First-principles data

## PtIBrCl (C2, No. 5)
DFT (PBEsol) results
electron effective mass m*: 0.54 m_0

## Na4AgI5 (R-3m, No. 166)
r2SCAN meta-GGA results
electron effective mass m*: 0.32 m_0

## AgZnVO4 (I-4, No. 82)
DFT-LDA results
electron effective mass m*: 0.85 m_0

## HfZrTi2O8 (I-4)
r2SCAN meta-GGA results
electron effective mass m*: 5.18 m_0

## KPH (P1, No. 1)
r2SCAN meta-GGA results
electron effective mass m*: 0.50 m_0

## Li4Sc3InTe8 (C2/m, No. 12)
r2SCAN meta-GGA results
remark: doubtful: the gap is so narrow that the bands may be inverted
electron effective mass m*: 0.19 m_0

## ZrTeS4 (P2/m)
rVV10 results
remark: doubtful
electron effective mass m*: 0.26 m_0

## CaPb2Te3 (Immm, No. 71)
vdW-DF3-opt1 results
electron effective mass m*: 0.16 m_0

## Mo4S2TeSe5 (Pm, No. 6)
rVV10 results
remark: doubtful
electron effective mass m*: 0.65 m_0

## TaMoReSe6 (Cm)
r²SCAN+D3(BJ) results
electron effective mass m*: 0.93 m_0

## Y6LaSbO12 (R-3)
LAK results
electron effective mass m*: 1.29 m_0

## Cs2PdH2 (Pnnm, No. 58)
r²SCAN+SOC results
remark: doubtful
electron effective mass m*: 0.96 m_0

## Al3AsSb2 (I-4m2, No. 119)
DFT (PBEsol) results
electron effective mass m*: 0.13 m_0

## scandium vanadate (ScVO4) (Cmcm, No. 63)
DFT (PBEsol) results
electron effective mass m*: 1.07 m_0

## Rb2ZrCl4Br2 (C2/m)
DFT-LDA results
electron effective mass m*: 2.29 m_0

## Mo3S2Se3Te (Cm)
rev-vdW-DF2 results
remark: doubtful
electron effective mass m*: 0.61 m_0

## YGaI4 (C2/m, No. 12), sheet, 3 monolayers
HISS results
remark: doubtful: the result may have an error that comes from the set-up or the analysis
electron effective mass m*: 0.62 m_0

## Cs2LiAgBr4 (P4mm)
rVV10 results
electron effective mass m*: 0.31 m_0

## MgY2Te4 (C2/m, No. 12)
SCAN+rVV10 results
remark: doubtful
electron effective mass m*: 0.48 m_0

## Ba4TeSe3S4 (Cm, No. 8)
rev-vdW-DF2 results
electron effective mass m*: 0.67 m_0

## Pb5CdSe6 (C2/m, No. 12)
r2SCAN meta-GGA results
remark: doubtful
electron effective mass m*: 0.20 m_0

## YMoN3 (P2_1/m, No. 11)
DFT (PBEsol) results
electron effective mass m*: 0.78 m_0

## Al2Se2S3 (C2/m, No. 12)
r²SCAN+D3(BJ) results
electron effective mass m*: 0.32 m_0

## MgZn4Se5 (I-4)
BEEF-vdW results
electron effective mass m*: 0.12 m_0